Calculated properties

Formula	Symmetry	Case	Theory	Remark	net magnetic moment μ [μB/atom]
CoRh(11-20) slab	R-3m	7.9 Å thick	DFT-PBE	-	1.27
Se₇Ta₂TeV₂	-	ultrathin sheet	DFT-HSE06	-	0.31
DyNiSb	F-43m	(110) surface, 4.4 Å film	DFT-PBEsol	-	1.60
Ni₃Pd	-	(111) slab, t ≈ 8 Å, outermost Ni atoms replaced with Au	DFT-PBE	doubtful	0.28
EuO₂Sr	P4/mmm	-	DFT-r2SCAN	-	1.75
HfO₄V	Cmmm	-	r2SCAN+D3(BJ)	-	0.17
BrCrMgP	Pmm2	-	DFT-r2SCAN	-	1.00
AuCuPtRu(110) slab	Pmm2	6.7 Å thick	DFT-PBE	doubtful	0.18
Heusler Fe₂SnTi(110) slab	Fm-3m	4.2 Å thick	DFT (LDA)	-	0.38
YMnAl	P4/nmm	-	DFT-r2SCAN	-	1.01
CdCoIrSi(110) slab	P4mm	6.0 Å thick	DFT (LDA)	-	0.06
Au₄Mn(110) slab	I4/m	13.7 Å thick	DFT (LDA)	-	0.84
EuO	-	(110) slab, approximately 9 Å thick	DFT-PBEsol	-	3.50
α-Cl₃Mo	-	ultrathin sheet, number of layers: 2	rev-vdW-DF2	-	0.25
Br₃Cr	-	ultrathin sheet	revPBE	-	0.75
O₄Sr₂V	-	(001) slab, t ≈ 13 Å, outermost Sr atoms replaced with Pb	DFT-HSE06	-	0.14
Cl₃CsNi(11-20) slab	P6₃/mmc	7.1 Å thick	DFT-PBEsol	-	0.40
SiTiY(100) slab	P4/nmm	4.0 Å thick	DFT-r2SCAN	doubtful	0.49
FeCo4	I4/mmm	(110) surface, 6.9 Å film	revPBE	-	1.92
CsMn₂P₂(101) slab	I4/mmm	11.1 Å thick	DFT (LDA)	-	0.85
Cu₃FeY₆	P-6	-	PBE+rVV10L	-	0.04
CoRu(110) slab	P4/mmm	7.2 Å thick	DFT-PBE	doubtful	0.23
hcp Ni(10-10) slab	-	4.3 Å thick	DFT (LDA)	-	0.74
O1-CoO₂	P-3m1	ultrathin sheet, number of layers: 5	PBE+D3(BJ)	-	0.32